We ran r2SCAN on the O interstitial complexed with substitutional Ge in elemental silicon-I (charge state 0, C1 symmetry, close to Cs) and found that its mean distance from O to 2 Si neighbours (for the defect's O, 64-site cell, one k-point) is 1.615 Å and its net spin moment is 0 μB. When the O interstitial complexed with a Cl substitutional on C in 4H-carborundum (4H host, defect with charge -1 and Cs point-group symmetry) is calculated with PBEsol at r2SCAN's lattice (remark: further local modes may be missing), the mean distance from O to 2 Si neighbours (for the defect's O) is 1.709 Å. When O on N's site next to a vacancy of N in β-Si3N4 [P63/m] (charge -1, Cs symmetry) is calculated with HSE06 at r2SCAN's lattice, the mean distance from O to 2 Si neighbours (for the defect's O) is 1.647 Å.